DFT results

crystal	symmetry	system	theory	remark	result
MgSnP2	I-42d	electrons	HSE06+SOC	-	peak relaxation-time-normalized power factor at 300 K 22 ×10¹⁰ W/(m K² s); peak relaxation-time-normalized power factor at 600 K 66 ×10¹⁰ W/(m K² s); peak relaxation-time-normalized power factor at 900 K 100 ×10¹⁰ W/(m K² s)
SnGeS3	P21/c	holes	r²SCAN+SOC	-	max. power factor/τ (Seebeck magnitude ≥ 100 μV/K, T = 300 K) 4.6 ×10¹⁰ W/(m K² s); max. power factor/τ (Seebeck magnitude ≥ 100 μV/K, T = 600 K) 13 ×10¹⁰ W/(m K² s)
La3NS3	Pnma	holes	HSE06+SOC	-	peak relaxation-time-normalized power factor at 300 K 8.7 ×10¹⁰ W/(m K² s); peak relaxation-time-normalized power factor at 600 K 12 ×10¹⁰ W/(m K² s); peak relaxation-time-normalized power factor at 900 K 15 ×10¹⁰ W/(m K² s)
In2 O5 P1	P-1, triclinic	hole carriers	r²SCAN+SOC	-	peak relaxation-time-normalized power factor at 300 K 11 ×10¹⁰ W/(m K² s); peak relaxation-time-normalized power factor at 600 K 17 ×10¹⁰ W/(m K² s); peak relaxation-time-normalized power factor at 900 K 18 ×10¹⁰ W/(m K² s)
Ge1 N5 Ta1 Y2	Cmc21, orthorhombic	CB electrons	r²SCAN+SOC	The undoped crystal's own electrons and holes change the coefficient by 10 μV/K or more up to 10¹⁹ per cm³ at 900 K, and the second set's often at heavier doping and lower temperature too. Those values hang on the gap, and on giving electrons and holes the same relaxation time. r2SCAN usually makes a gap too narrow. HSE06 gives these bands a gap of 1.14 eV	peak relaxation-time-normalized power factor at 300 K 3.8 ×10¹⁰ W/(m K² s); peak relaxation-time-normalized power factor at 600 K 11 ×10¹⁰ W/(m K² s); peak relaxation-time-normalized power factor at 900 K 20 ×10¹⁰ W/(m K² s)
Ba2 O5 Y2	C2/m, monoclinic	CB electrons	HSE06+SOC	-	peak relaxation-time-normalized power factor at 300 K 7.1 ×10¹⁰ W/(m K² s); peak relaxation-time-normalized power factor at 600 K 20 ×10¹⁰ W/(m K² s); peak relaxation-time-normalized power factor at 900 K 35 ×10¹⁰ W/(m K² s)
Ba3SrSi2	Pmc21	electrons	r²SCAN+SOC	The undoped crystal's own electrons and holes change the coefficient by 10 μV/K or more up to 10¹⁸ per cm³ at 600 K and up to 10¹⁹ at 900 K, and the second set's often at heavier doping and lower temperature too. Those values hang on the gap, and on giving electrons and holes the same relaxation time. r2SCAN usually makes a gap too narrow. HSE06 gives these bands a gap of 0.60 eV	max. power factor/τ (Seebeck magnitude ≥ 100 μV/K, T = 300 K) 3.0 ×10¹⁰ W/(m K² s); max. power factor/τ (Seebeck magnitude ≥ 100 μV/K, T = 600 K) 9.6 ×10¹⁰ W/(m K² s)
As3 Ca5 F1	I4/mcm, tetragonal	CB electrons	HSE06+SOC	-	peak relaxation-time-normalized power factor at 300 K 11 ×10¹⁰ W/(m K² s); peak relaxation-time-normalized power factor at 600 K 30 ×10¹⁰ W/(m K² s); peak relaxation-time-normalized power factor at 900 K 45 ×10¹⁰ W/(m K² s)
cubic spinel CdIn2O4	-	CB electrons	HSE06+SOC	-	peak relaxation-time-normalized power factor at 300 K 1.9 ×10¹⁰ W/(m K² s); peak relaxation-time-normalized power factor at 600 K 5.4 ×10¹⁰ W/(m K² s); peak relaxation-time-normalized power factor at 900 K 9.8 ×10¹⁰ W/(m K² s)
Ge1 Ru1 S1	Pmn21, orthorhombic	CB electrons	HSE06+SOC	-	peak relaxation-time-normalized power factor at 300 K 7.7 ×10¹⁰ W/(m K² s); peak relaxation-time-normalized power factor at 600 K 27 ×10¹⁰ W/(m K² s); peak relaxation-time-normalized power factor at 900 K 51 ×10¹⁰ W/(m K² s)
Ag2BiScS4	P2/m	holes	HSE06+SOC	-	max. power factor/τ (Seebeck magnitude ≥ 100 μV/K, T = 300 K) 19 ×10¹⁰ W/(m K² s)
Cd2 Mg1 O3	Cc, monoclinic	CB electrons	r²SCAN+SOC	-	peak relaxation-time-normalized power factor at 300 K 1.8 ×10¹⁰ W/(m K² s); peak relaxation-time-normalized power factor at 600 K 5.1 ×10¹⁰ W/(m K² s); peak relaxation-time-normalized power factor at 900 K 9.3 ×10¹⁰ W/(m K² s)